Simulation summary

1. MgNiO2 (space group R-3m), temperature: 300: r2SCAN+U (remark: without scattering by spins) largest principal value of the r2SCAN+U BTE lattice thermal conductivity tensor at 300 K 27.36 W m⁻¹ K⁻¹, orientation-averaged κph at 300 K with all elements monoisotopic (Boltzmann transport, r2SCAN with a Hubbard U correction) 27.37 W m⁻¹ K⁻¹, lattice thermal conductivity along the a axis at 300 K from the Boltzmann transport equation with r2SCAN+U 27.36 W m⁻¹ K⁻¹, r2SCAN+U phonon thermal conductivity in the b direction at 300 K from the Boltzmann transport equation 27.36 W m⁻¹ K⁻¹, c-axis lattice thermal conductivity at 300 K from the Boltzmann transport equation with r2SCAN+U 22.68 W m⁻¹ K⁻¹
2. PtTiO4 (space group Cmmm), temperature: 300: r2SCAN+U largest principal value of the r2SCAN+U BTE lattice thermal conductivity tensor at 300 K 48.66 W m⁻¹ K⁻¹, orientation-averaged κph at 300 K with all elements monoisotopic (Boltzmann transport, r2SCAN with a Hubbard U correction) 29.59 W m⁻¹ K⁻¹, relative weight of four-phonon processes in the scattering of heat-conducting phonons at 300 K (r2SCAN+U Boltzmann transport) 5.8 %, thermal-conductivity-weighted median phonon mean free path Λ50 at 300 K (Boltzmann transport, r2SCAN with Hubbard U) 54.2 nm, lattice thermal conductivity along the a axis at 300 K from the Boltzmann transport equation with r2SCAN+U 19.53 W m⁻¹ K⁻¹, r2SCAN+U phonon thermal conductivity in the b direction at 300 K from the Boltzmann transport equation 19.83 W m⁻¹ K⁻¹
3. FeAl(BO3)2 (space group R-3), temperature: 300: r2SCAN+U (remark: without scattering by spins) largest principal value of the r2SCAN+U BTE lattice thermal conductivity tensor at 300 K 22.09 W m⁻¹ K⁻¹, orientation-averaged κph at 300 K with all elements monoisotopic (Boltzmann transport, r2SCAN with a Hubbard U correction) 21.32 W m⁻¹ K⁻¹, lattice thermal conductivity along the a axis at 300 K from the Boltzmann transport equation with r2SCAN+U 22.09 W m⁻¹ K⁻¹, r2SCAN+U phonon thermal conductivity in the b direction at 300 K from the Boltzmann transport equation 22.09 W m⁻¹ K⁻¹, c-axis lattice thermal conductivity at 300 K from the Boltzmann transport equation with r2SCAN+U 18.96 W m⁻¹ K⁻¹
4. BeCo2O4 (space group Fd-3m), temperature: 300: r2SCAN+U largest principal value of the r2SCAN+U BTE lattice thermal conductivity tensor at 300 K 78.52 W m⁻¹ K⁻¹, orientation-averaged κph at 300 K with all elements monoisotopic (Boltzmann transport, r2SCAN with a Hubbard U correction) 78.67 W m⁻¹ K⁻¹, relative weight of four-phonon processes in the scattering of heat-conducting phonons at 300 K (r2SCAN+U Boltzmann transport) 2.0 %, thermal-conductivity-weighted median phonon mean free path Λ50 at 300 K (Boltzmann transport, r2SCAN with Hubbard U) 111.3 nm, lattice thermal conductivity along the a axis at 300 K from the Boltzmann transport equation with r2SCAN+U 78.52 W m⁻¹ K⁻¹, r2SCAN+U phonon thermal conductivity in the b direction at 300 K from the Boltzmann transport equation 78.52 W m⁻¹ K⁻¹
5. Na2AgCu3O6 (space group C2/m), temperature: 300: r2SCAN+U largest principal value of the r2SCAN+U BTE lattice thermal conductivity tensor at 300 K 25.78 W m⁻¹ K⁻¹, orientation-averaged κph at 300 K with all elements monoisotopic (Boltzmann transport, r2SCAN with a Hubbard U correction) 10.35 W m⁻¹ K⁻¹, relative weight of four-phonon processes in the scattering of heat-conducting phonons at 300 K (r2SCAN+U Boltzmann transport) 14.9 %, thermal-conductivity-weighted median phonon mean free path Λ50 at 300 K (Boltzmann transport, r2SCAN with Hubbard U) 14.1 nm, lattice thermal conductivity along the a axis at 300 K from the Boltzmann transport equation with r2SCAN+U 2.52 W m⁻¹ K⁻¹, r2SCAN+U phonon thermal conductivity in the b direction at 300 K from the Boltzmann transport equation 25.78 W m⁻¹ K⁻¹
6. MgFe2O4 (space group Fd-3m), temperature: 300: r2SCAN+U (remark: without scattering by spins) largest principal value of the r2SCAN+U BTE lattice thermal conductivity tensor at 300 K 21.61 W m⁻¹ K⁻¹, orientation-averaged κph at 300 K with all elements monoisotopic (Boltzmann transport, r2SCAN with a Hubbard U correction) 21.74 W m⁻¹ K⁻¹, lattice thermal conductivity along the a axis at 300 K from the Boltzmann transport equation with r2SCAN+U 21.61 W m⁻¹ K⁻¹, r2SCAN+U phonon thermal conductivity in the b direction at 300 K from the Boltzmann transport equation 21.61 W m⁻¹ K⁻¹, c-axis lattice thermal conductivity at 300 K from the Boltzmann transport equation with r2SCAN+U 21.61 W m⁻¹ K⁻¹
7. CrHfSbO6 (space group P-31c), temperature: 300: r2SCAN+U (remark: without scattering by spins) largest principal value of the r2SCAN+U BTE lattice thermal conductivity tensor at 300 K 20.50 W m⁻¹ K⁻¹, orientation-averaged κph at 300 K with all elements monoisotopic (Boltzmann transport, r2SCAN with a Hubbard U correction) 20.52 W m⁻¹ K⁻¹, lattice thermal conductivity along the a axis at 300 K from the Boltzmann transport equation with r2SCAN+U 20.28 W m⁻¹ K⁻¹, r2SCAN+U phonon thermal conductivity in the b direction at 300 K from the Boltzmann transport equation 20.28 W m⁻¹ K⁻¹, c-axis lattice thermal conductivity at 300 K from the Boltzmann transport equation with r2SCAN+U 20.50 W m⁻¹ K⁻¹
8. NaMn2FeO6 (space group C2/m), temperature: 300: r2SCAN+U (remark: without scattering by spins) largest principal value of the r2SCAN+U BTE lattice thermal conductivity tensor at 300 K 12.81 W m⁻¹ K⁻¹, orientation-averaged κph at 300 K with all elements monoisotopic (Boltzmann transport, r2SCAN with a Hubbard U correction) 9.01 W m⁻¹ K⁻¹, lattice thermal conductivity along the a axis at 300 K from the Boltzmann transport equation with r2SCAN+U 12.81 W m⁻¹ K⁻¹, r2SCAN+U phonon thermal conductivity in the b direction at 300 K from the Boltzmann transport equation 12.77 W m⁻¹ K⁻¹, c-axis lattice thermal conductivity at 300 K from the Boltzmann transport equation with r2SCAN+U 2.38 W m⁻¹ K⁻¹
9. Mn2TiO6 (space group P4_2/mnm), temperature: 300: r2SCAN+U (remark: without scattering by spins) largest principal value of the r2SCAN+U BTE lattice thermal conductivity tensor at 300 K 33.45 W m⁻¹ K⁻¹, orientation-averaged κph at 300 K with all elements monoisotopic (Boltzmann transport, r2SCAN with a Hubbard U correction) 25.49 W m⁻¹ K⁻¹, lattice thermal conductivity along the a axis at 300 K from the Boltzmann transport equation with r2SCAN+U 21.21 W m⁻¹ K⁻¹, r2SCAN+U phonon thermal conductivity in the b direction at 300 K from the Boltzmann transport equation 21.21 W m⁻¹ K⁻¹, c-axis lattice thermal conductivity at 300 K from the Boltzmann transport equation with r2SCAN+U 33.45 W m⁻¹ K⁻¹
10. MnAl2O4 spinel (space group Fd-3m), temperature: 300: r2SCAN+U (remark: without scattering by spins) largest principal value of the r2SCAN+U BTE lattice thermal conductivity tensor at 300 K 18.80 W m⁻¹ K⁻¹, orientation-averaged κph at 300 K with all elements monoisotopic (Boltzmann transport, r2SCAN with a Hubbard U correction) 18.81 W m⁻¹ K⁻¹, lattice thermal conductivity along the a axis at 300 K from the Boltzmann transport equation with r2SCAN+U 18.80 W m⁻¹ K⁻¹, r2SCAN+U phonon thermal conductivity in the b direction at 300 K from the Boltzmann transport equation 18.80 W m⁻¹ K⁻¹, c-axis lattice thermal conductivity at 300 K from the Boltzmann transport equation with r2SCAN+U 18.80 W m⁻¹ K⁻¹
11. MgFeF4 (space group Cmmm), temperature: 300: r2SCAN+U (remark: without scattering by spins) largest principal value of the r2SCAN+U BTE lattice thermal conductivity tensor at 300 K 11.96 W m⁻¹ K⁻¹, orientation-averaged κph at 300 K with all elements monoisotopic (Boltzmann transport, r2SCAN with a Hubbard U correction) 9.76 W m⁻¹ K⁻¹, lattice thermal conductivity along the a axis at 300 K from the Boltzmann transport equation with r2SCAN+U 8.18 W m⁻¹ K⁻¹, r2SCAN+U phonon thermal conductivity in the b direction at 300 K from the Boltzmann transport equation 9.04 W m⁻¹ K⁻¹, c-axis lattice thermal conductivity at 300 K from the Boltzmann transport equation with r2SCAN+U 11.96 W m⁻¹ K⁻¹
12. Cd2NiO4 (space group P4_122), temperature: 300, grain: 20: r2SCAN+U largest principal value of the r2SCAN+U BTE lattice thermal conductivity tensor at 300 K 4.22 W m⁻¹ K⁻¹, orientation-averaged κph at 300 K with all elements monoisotopic (Boltzmann transport, r2SCAN with a Hubbard U correction) 4.09 W m⁻¹ K⁻¹, relative weight of four-phonon processes in the scattering of heat-conducting phonons at 300 K (r2SCAN+U Boltzmann transport) 9.7 %, thermal-conductivity-weighted median phonon mean free path Λ50 at 300 K (Boltzmann transport, r2SCAN with Hubbard U) 65.5 nm, lattice thermal conductivity along the a axis at 300 K from the Boltzmann transport equation with r2SCAN+U 3.97 W m⁻¹ K⁻¹, r2SCAN+U phonon thermal conductivity in the b direction at 300 K from the Boltzmann transport equation 3.97 W m⁻¹ K⁻¹